DFT results

H-terminated Si0.5Ge0.5(100)-(2×1) (one H per dimer atom), band of the Ge-H stretch of GeH bonded to two Ge and Si (one mode per cell) at the reacting site after the step Si-H* + Hf(NMe2)4 → Si-Hf(NMe2)3* + HNMe2, cell area 1.2 nm² by r2SCAN+rVV10 (remark: not checked against measurements; one random arrangement of the alloy; the product may have lower forms) -> IR intensity per cell from the dynamic dipole normal to the surface 22 km/mol
a-InGaZnO4 terminated by OH at an areal density of 6.9 nm⁻², band of the Ga-O stretch of OH bonded to Ga (one mode per cell) at the reacting site after the step O-SiH2(NEt2)* + H2O → O-SiH2(OH)* + HNEt2 (earlier: SiH2(NEt2)2 binds at O-H and loses NEt2 as HNEt2), cell area 1.2 nm² by PBEsol (remark: not checked against measurements; one small patch, and a learned potential made the glass; the product may have lower forms; rough, from few k-points) -> infrared intensity per cell, sum of the two in-plane polarizations 63 km/mol
(101) surface of α-cristobalite SiO2 with 4.9 Q³ silanols/nm², band of the Si-O stretch of O bonded to Al and Si (mixed with the Al-O stretch of O bonded to Al and Si; one mode per cell) at the reacting site before the step Al-O-H* + HfCl4 → Al-O-HfCl3* + HCl (earlier: AlMe3 monomer binds at O-H and loses Me as CH4, then H2O replaces the grafted group's Me with OH, releasing CH4 (twice)), cell area 1.6 nm² by rev-vdW-DF2 (remark: not checked against measurements) -> IR intensity per cell from the dynamic dipole normal to the surface 140 km/mol
amorphous Si3N4 surface terminated with 4.3 NH2 and 4.3 NH groups per nm², band of the Si-N stretch of NH bonded to two Si (mixed with the Si-N stretch of NH2 bonded to Si; one mode per cell) at the reacting site before the step N-H* + Hf(NMe2)4 → N-Hf(NMe2)3* + HNMe2, cell area 1.2 nm² by PBEsol (remark: not checked against measurements; one small patch, and a learned potential made the glass; rough, from few k-points) -> infrared intensity per cell, sum of the two in-plane polarizations 270 km/mol